Calculated properties

compound, space group, system, functional, remark, result
bare C54-phase TiSi2(001), -, "reaction MoCl5 → MoCl4* + Cl* at a full inhibitor layer of trimethoxy(propyl)silane (bound by Si(nPr)(OMe)3 → SiC5H13O2* + CH3O*; 1.3 per nm²), lateral cell area: 1.57 nm²", r2SCAN+rVV10, "an unconfirmed saddle; other bonds change too; the inhibitors move aside, over an unknown barrier; the slab has a lower form", reacting Mo-Cl distance at the transition state 2.76 Å; reacting Mo-Si distance at the transition state 2.57 Å; reacting Cl-Ti distance at the transition state 2.60 Å
MoF5(g) + 13/4 SiH4(g) → MoSi2(s) + 5/4 SiF4(g) + 13/2 H2(g), -, -, optB88-vdW//rev-vdW-DF2, "this method missed its lab check, putting depositions too far uphill", electronic contribution to the reaction energy -7.04 eV; reaction free energy at 200 °C with each gas at 1 bar -8.55 eV; reaction free energy at 300 °C with each gas at 1 bar -8.83 eV; reaction free energy at 400 °C with each gas at 1 bar -9.13 eV
gaseous Mo(CO)4(PH3), -, name: tetracarbonyl(phosphine)molybdenum, ωB97X-D3(BJ), -, largest C–Mo–P bond angle 179 degrees
amorphous Si3N4 with 4.3×10¹⁴ cm⁻² NH2 and 4.3×10¹⁴ cm⁻² NH, -, "reaction N-H* + Ru(EtCp)(NC4H4) → N-Ru(NC4H4)* + EtCpH (Ru(EtCp)(NC4H4) = (ethylcyclopentadienyl)(pyrrolyl)ruthenium), lateral cell area: 1.16 nm²", ωB97M-V//r2SCAN+rVV10, not checked against measurements; a structure isn't fully relaxed; its edge-sharing tetrahedra may be unusually reactive; one patch of a glass that a learned potential made; the slab has a lower form, ΔE_rxn (separated reactants → separated products) 2.95 eV; by-product desorption energy 1.72 eV
NiAl, Pm-3m, "dissolved Ru, rich limits set by the pure elements or spontaneous vacancies, ignoring other compounds", r²SCAN, this method missed its lab check, "equilibrium E_a for Ni-vacancy-assisted diffusion from the ground-state site, Ni-rich 4.59 eV; equilibrium activation energy for diffusion by the Ni vacancy mechanism, relative to its most stable site (Al-rich limit) 3.54 eV"
"HfO2 in the tetragonal P42/nmc structure with In replacing 18.8% of the cations, charge-balanced by vacancies on 4.69% of the O sites", -, "0 GPa, Hf26In6O61 quasirandom supercell, single configuration", PBEsol, "not checked against measurements; the tetragonal cell is distorted, and is tetragonal only on average", smallest of the three pseudocubic lattice parameters 5.083 Å; intermediate edge length of the pseudocubic cell 5.101 Å; longest cell edge in the pseudocubic setting 5.108 Å
Ti segregated at the Σ3 (111)[1-10] symmetric tilt grain boundary in fcc Rh, -, solute concentration at the boundary of 1 atom/0.75 nm², r²SCAN, not checked against measurements; the host has moments that may be an artifact, "solute segregation energy at the fracture surface, lowest-energy site of both surfaces, relative to a substitutional site in bulk Rh (negative means attraction to the surface) -0.42 eV"
the reaction Ti(CH3CH(CH2)CH3)Br3* → TiBr3* + CH3CH(CH2)CH3* on Al-terminated Al3Ti(110), -, -, r2SCAN+rVV10//rev-vdW-DF2, this method puts whole depositions too far uphill; may include the slab's own magnetism; the program warned about an electronic state, ΔE_r (each adsorbed species calculated separately) 0.08 eV
reaction Ta(N(CH3)2)* → Ta(CH3NCH2)* + H* on N-terminated ε-TaN(10-11), -, -, rev-vdW-DF2, "the barrier may be too low, as DFT didn't follow the whole path", "TS C···H distance (bond cleavage) 1.54 Å; transition-state imaginary-mode wavenumber with immobile slab atoms, sign dropped 814 cm-1; total net Bader charge of the adsorbed species in the TS geometry 0.78 e; ZPE correction to E_a,fwd -0.15 eV"
H abstraction from N2H4* to give NH2NH* and H* on Ru(0001) bearing 1.3 PhEt per nm², -, "1.59 nm² cell, PhEt: ethylbenzene", harmonic transition-state theory on rev-vdW-DF2, this method missed its lab check on clean surfaces' barriers, log10 k_f(200 °C) in s⁻¹ 6.5; log10 k_f(300 °C) in s⁻¹ 7.7; log10 k_f(400 °C) in s⁻¹ 8.6; base-10 logarithm of the per-site reverse rate constant in s⁻¹ at 300 °C and unit coverages 0.2
gaseous GeCl3, -, name: trichlorogermyl radical, ωB97X-D3(BJ), -, zero-point energy E_ZP 0.107 eV
"F-Si(100) surface (2×1, 1 F on each dimer atom)", -, "etch step (*Ge)(*Si)(*SiF)SiF + F2(g) → (*Ge)(*SiF)SiF2 + *SiF (F2 breaking the Si-Si back bond; Ge in place of one of the site's Si neighbours), periodic slab with a lateral area of 1.18 nm²", r2SCAN+rVV10, -, change in zero-point energy from the separated reactants to the product 0.08 eV
polar Pca2_1 Hf0.5Zr0.5O2(001) slab between the (110) faces of two molybdenum electrodes shorted together, -, "8 cation layers thick, ordered alloy, bcc Mo strained to match the film, abrupt interfaces, single domain, polarization relative to cubic fluorite, 1/2 extra H per outermost cation at the top interface, P pointing toward that interface", LDA on r2SCAN+rVV10 geometries, not checked against measurements, electric field across the film thickness (negative when opposing the polarisation) 0.6 MV/cm
aqueous half-reaction [Co(OH)(H2O)5]²⁺ + H⁺ + e⁻ ⇌ [Co(H2O)6]²⁺, -, -, ωB97M-V/SMD//B3LYP-D4 with no outer waters, this method missed its lab check; the method's mean absolute error on like measurements is 0.49 V, E°_red (vs. SHE) 2.46 V
"2L-WS2 on 1L-MoS2 (AbA CaC AcA stacking, lettered from the bottom)", -, "stacking listed bottom to top, anions in uppercase, layers strained to a common in-plane lattice constant", rev-vdW-DF2, not checked against measurements, E_VBM − E_vac (top side) -5.445 eV; CBM energy referenced to the top-surface vacuum level -4.338 eV
InGaZnO4 (IGZO), P2/m, "F_i-H_i complex, cation-ordered structure, total magnetic moment 1 μB for q = +1 and 0 μB for q = 0", r2SCAN + one-dimensional multiphonon theory with HSE06 coupling, "the same atoms are lower as another defect; one charge would lose its carrier to a band; the carrier changes its orbital on the way; other routes probably dominate; such values missed their lab check badly, and real capture can be far faster", "direct non-radiative multiphonon capture cross-section for electrons at 300 K, defect initially in charge state +1 3e-17 cm²"
clean (110) surface of molybdenum, -, "C atom (bonded to 2 H and 2 C) of intact adsorbed (2,4-dimethylpentadienyl)(ethylcyclopentadienyl)ruthenium, surface coverage 0.89 nm⁻²", r2SCAN on r2SCAN+rVV10 geometries, "partly dissociated, with a bond stretched by over 18%", C Bader charge (ground state) 0.09 e
transition state in the aqueous cleavage of the Ge-H bond of GeH(GeH3)2-H (a cluster model of germanium) by HO2⁻ (keeping its O-O bond), -, "3 further explicit waters, etchant at 1 mol/L, direct path with no adduct; at this point: Ge-O forms, Ge-H breaks and H transfer", B3LYP-D4/C-PCM, -, "Ge-H bond distance (bond to the leaving group) 2.040 Å; magnitude of the unstable-mode frequency 1006 cm-1; forming Ge–O bond distance 1.936 Å; ∠(forming bond, bond to LG) 76 degrees"
step RuCl4* + H* → RuCl3* + HCl* on RuAl(100) with Al termination, -, -, rev-vdW-DF2, this method puts whole depositions too far uphill; a bond is so stretched that an adsorbate may be little more than its pieces, ΔE_r (each adsorbed species calculated separately) 1.61 eV
gaseous AlH2(NEtMe), -, name: (ethylmethylamido)dihydridoaluminium, binary-encounter-Bethe (BEB) theory on Hartree-Fock orbitals with an ωB97M-V threshold, not checked against measurements, total electron-impact ionization cross section at 10 eV 0.274 Å²; total electron-impact ionization cross section at 12 eV 0.690 Å²; total electron-impact ionization cross section at 15 eV 2.04 Å²; total electron-impact ionization cross section at 20 eV 5.27 Å²; total electron-impact ionization cross section at 30 eV 9.88 Å²; total electron-impact ionization cross section at 50 eV 13.5 Å²
release of one mole of WCl4S gas from 1/4 mol of crystalline W4Cl16S4, -, "molecular crystal in the P21/c structure, primitive cell of 2 formula units", rev-vdW-DF2, "this method missed its lab check on differences between like compounds; probably too high, as the crystal has no thermal expansion or disorder", sublimation entropy ΔS_sub at 298 K and 1 bar 187 J/(mol K)
"bare NiSi(010), in the setting Pnma, whose b is the shortest axis", -, "O atom (in OH; bonded to H, and to Si of the surface) of reacted acetic acid (split into C2H3O (on Ni and Si) and OH (on Si)), coverage 0.89 per nm²", PBEsol ΔSCF on r2SCAN+rVV10 geometries, "its lab check passed, but had no case like this; the thin slab distorts; the surface is metastable, as it has a lower form; other products may be lower", binding energy E_b of the oxygen 1s level with respect to the Fermi energy after calibration to one experimental line 531.38 eV
La-doped wurtzite Al0.67Sc0.33N with La on 8.33% of cation sites, -, "(0001) film, biaxial strain ε = +3%, one quasi-random cation arrangement in an Al28Sc16La4N48 cell", r2SCAN+rVV10, -, Bader charge of Al (average) 2.48 e; Bader charge of Sc (average) 1.89 e; Bader charge of La (average) 1.80 e; Bader charge of N (average) -2.23 e
P21/c Hf0.75Zr0.25O2, -, "0 GPa, Hf24Zr8O64 quasirandom supercell, single configuration", r²SCAN, not checked against measurements, ε_∞ (mean) 4.63